Calculated properties

## c-indium(III) oxide, Zn_{In}–Zr_{In}, charge 0, on the In site with 6 O at 2.18 Å and the In site with 6 O at 2.13 to 2.23 Å
r²SCAN results
atoms-in-molecules (AIM) charge of one oxygen atom 3.5 Å from the defect's center: -1.28 e
atoms-in-molecules (AIM) charge of one oxygen atom 3.6 Å from the defect's center: -1.28 e
atoms-in-molecules (AIM) charge of one oxygen atom 3.7 Å from the defect's center: -1.33 e
average net Bader charge of 2 indium atoms at a distance of 4.3 Å from the defect centre: 1.93 e
atoms-in-molecules (AIM) charge of one indium atom 4.9 Å from the defect's center: 1.93 e

## a-Al2O3 with OH coverage of 7.2 nm⁻², O atom (bonded to C and Ti; one of 2 alike) of intact adsorbed Ti(OiPr)4, coverage 0.45 per nm²
r2SCAN on r2SCAN+rVV10 geometries results
remark: one small patch, and a learned potential made the glass; the surface is metastable, as it has a lower form; a bond of the surface opens
ground-state Bader charge of O: -1.11 e
Bader charge on O in the core-hole state, including the charge of the hole: -0.69 e
Bader electrons gained by the adsorbate upon core-hole creation (overestimates the charge transfer): 0.16

## pristine (101) facet of anatase TiO2, surface O atom (bonded to 2 Ti, and to Mo of the adsorbate; 0.1 Å above the adsorbate-free surface's top heavy atom) beside intact adsorbed MoOCl4, coverage 0.86 per nm²
r2SCAN on r2SCAN+rVV10 geometries results
remark: partly dissociated, with a bond stretched by over 18%; at best metastable, as a reacted form is lower
ground-state Bader charge of O: -1.13 e
Bader charge on O in the core-hole state, including the charge of the hole: -0.76 e

## alpha-quartz SiO2 in P3221, Mg on Si's site next to interstitial Cu, charge -1
r²SCAN results
average net Bader charge of 2 oxygen atoms at a distance of 1.4 Å from the defect centre: -1.54 e
atoms-in-molecules (AIM) charge of one oxygen atom 2.7 Å from the defect's center: -1.60 e
atoms-in-molecules (AIM) charge of one silicon atom 2.7 Å from the defect's center: 3.24 e
atoms-in-molecules (AIM) charge of one silicon atom 2.8 Å from the defect's center: 3.24 e
atoms-in-molecules (AIM) charge of one oxygen atom 2.9 Å from the defect's center: -1.60 e
atoms-in-molecules (AIM) charge of one oxygen atom 3.2 Å from the defect's center: -1.64 e